Simulation summary

crystal  case  theory  remark  result
bare Ru(0001)  band of the N-C stretch of CH3 bonded to N (mixed with the N-C stretch of CH2 bonded to N and Ru; one mode per cell) at the reacting site after the step NMe2* → MeN=CH2* + H* (earlier: NMe2 is adsorbed alone), 1.0 nm² cell  DFT (PBEsol)  not checked against measurements; the product may have lower forms  IR intensity per cell with the field normal to the surface 2.8 km/mol
amorphous InGaZnO4 surface carrying 6.9 × 10¹⁴ OH/cm²  band of the O-H stretch of OH bonded to Ga (one mode per cell) at the reacting site before the step O-Si(SiCl3)Cl2* + H2O → O-Si(SiCl3)Cl(OH)* + HCl (earlier: Si2Cl6 binds at O-H and loses Cl as HCl; SiCl3 = trichlorosilyl), cell covering 1.2 square nanometres  r2SCAN+rVV10  not checked against measurements; one small patch, and a learned potential made the glass  IR intensity per cell with the field normal to the surface 3.8 km/mol
bare InAs(110) surface with no adsorbates  band of the As-Si stretch of Si bonded to As and three C (one mode per cell) at the reacting site after the step SiMe3(NMe2) → SiMe3* + NMe2*, cell covering 1.6 square nanometres  DFT (PBEsol)  not checked against measurements; the product may have lower forms; rough, from few k-points  in-plane infrared intensity Ix + Iy per cell 16 km/mol
α-cristobalite SiO2(101) surface with 4.9 single silanol groups per nm²  band of the Si-O stretch of OH bonded to Si (mixed with the motion of the slab's own bonds; the higher in wavenumber of 2 such; 2 modes per cell) at the reacting site before the step O-HfCl3* + HCOOH → O-HfCl2(O2CH)* + HCl (earlier: HfCl4 binds at O-H and loses Cl as HCl), cell covering 1.6 square nanometres  DFT (PBEsol)  not checked against measurements; rough, from few k-points  in-plane infrared intensity Ix + Iy per cell 170 km/mol
amorphous Si3N4 with 4.3 NH2 and 4.3 NH per nm²  band of the symmetric N-H stretch of weakly hydrogen-bonded NH2 bonded to Si (one mode per cell) at the reacting site before the step N-H* + HfCl4 → N-HfCl3* + HCl, 1.2 nm² cell  r2SCAN+rVV10  not checked against measurements; one small patch, and a learned potential made the glass  IR intensity per cell with the field normal to the surface 3.2 km/mol
bare Mo(110)  band of the C-O stretch of O bonded to C and three Mo (one mode per cell) at the reacting site after the step W(CO)6 → W(CO)5* + CO*, 1.1 nm² cell  DFT (PBEsol)  not checked against measurements; the product may have lower forms  IR intensity per cell with the field normal to the surface 0.2 km/mol
bare m-HfO2(-111)  band of the rock of CH3 bonded to Si (the 2nd highest in wavenumber of 3 such; one mode per cell) at the reacting site after the step SiMe2(NMe2)2 → SiMe2(NMe2)* + NMe2*, cell covering 1.3 square nanometres  DFT (PBEsol)  not checked against measurements; the product may have lower forms  IR intensity per cell with the field normal to the surface 0.0 km/mol
dimerized Si(100) slab (2×1 reconstruction, one terminal H per dimer atom)  band of the antisymmetric C-H stretch of CH3 bonded to O (4 modes per cell) at the reacting site after the step Si-H* + SiPh(OMe)3 → Si-SiPh(OMe)2* + MeOH, cell covering 1.2 square nanometres  DFT (PBEsol)  not checked against measurements; the product may have lower forms; rough, from few k-points  in-plane infrared intensity Ix + Iy per cell 160 km/mol
H-terminated Ge(110) (apart from the reaction site)  band of the antisymmetric deformation of SiH3 bonded to Ge (2 modes per cell) at the reacting site after the step SiH4(g) → SiH3* + H* (at two bonded surface atoms (bare Ge and bare Ge)), cell covering 1.4 square nanometres  r2SCAN+rVV10  not checked against measurements; the product may have lower forms  IR intensity per cell with the field normal to the surface 3.7 km/mol
bare Cu(111)  band of the bend of CH bonded to two C and Ru (mixed with the C-C stretch of CH bonded to two C and Ru; the 3rd highest in wavenumber of 6 such; 2 modes per cell) at the reacting site after the step RuCp2 → Ru(C5H5)* + C5H5*, 0.9 nm² cell  DFT (PBEsol)  not checked against measurements; the product may have lower forms  IR intensity per cell with the field normal to the surface 0.3 km/mol
bare iridium (111) substrate  band of the bend of IrH bonded to 9 Ir (the lower in wavenumber of 2 such; one mode per cell) at the reacting site after the step H2O → OH* + H* (H2O dissociates at a bond to H), cell covering 1.0 square nanometres  rev-vdW-DF2  not checked against measurements; the product may have lower forms  IR intensity per cell with the field normal to the surface 0.0 km/mol
NH2/H-terminated AlN(10-10) (one NH2 on each surface Al, one H on each surface N)  band of the antisymmetric Al-N stretch of NH bonded to three Al (2 modes per cell) at the reacting site after the step N-H* + N-Hf(NH2)3* → (N)2Hf(NH2)2* + NH3 (earlier: HfCl4 binds at N-H and loses Cl as HCl, then NH3 replaces the grafted group's Cl with NH2, releasing HCl (three times)), cell covering 0.9 square nanometres  DFT (PBEsol)  not checked against measurements; the product may have lower forms; less sure, as it couples to atoms that were held; rough, from few k-points  in-plane infrared intensity Ix + Iy per cell 260 km/mol
bare W(110)  band of the antisymmetric C-H stretch of CH2 bonded to C and S (mixed with the antisymmetric C-H stretch of CH3 bonded to C; one mode per cell) at the reacting site after the step EtSH → SEt* + H* (EtSH dissociates at a bond to H), 1.1 nm² cell  r2SCAN+rVV10  not checked against measurements; the product may have lower forms  IR intensity per cell with the field normal to the surface 0.3 km/mol
hydroxylated α-Al2O3(0001) with a bridging OH density of 15.3 nm⁻²  band of the O-H stretch of hydrogen-bonded OH bonded to two Al (the higher in wavenumber of 2 such; one mode per cell) at the reacting site after the step O-SiMe3* + ZnEt2 → O-ZnEt* + SiMe3Et (earlier: SiMe3(NMe2) binds at O-H and loses NMe2 as HNMe2), cell covering 1.4 square nanometres  DFT (PBEsol)  not checked against measurements; another conformer than in r2SCAN+rVV10; the product may have lower forms; rough, from few k-points  in-plane infrared intensity Ix + Iy per cell 630 km/mol
bare aluminum (111) substrate  band of the C-C stretch of CH bonded to two C (the 2nd highest in wavenumber of 4 such; 2 modes per cell) at the reacting site after the step RuCp2 → Ru(C5H5)* + C5H5*, cell covering 1.1 square nanometres  rev-vdW-DF2  not checked against measurements; the product may have lower forms  IR intensity per cell with the field normal to the surface 0.1 km/mol
hydroxylated monoclinic ZrO2(001), with 7.5 bridging OH per nm²  band of the bend of OH bonded to two Zr (the 4th highest in wavenumber of 4 such; one mode per cell) at the reacting site after the step O-H* + MoO2Cl2 → O-MoO2Cl* + HCl, 1.1 nm² cell  DFT (PBEsol)  not checked against measurements; the product may have lower forms; less sure, as it couples to atoms that were held; rough, from few k-points  in-plane infrared intensity Ix + Iy per cell 270 km/mol
bare rhodium (111) substrate  band of the C-C stretch of CH bonded to two C and Rh (mixed with the skeletal bend at Rh bonded to two C and 9 Rh; the 2nd highest in wavenumber of 3 such; one mode per cell) at the reacting site after the step RuCp2 → Ru(C5H5)* + C5H5*, cell covering 1.0 square nanometres  r2SCAN+rVV10  not checked against measurements; the product may have lower forms  IR intensity per cell with the field normal to the surface 0.7 km/mol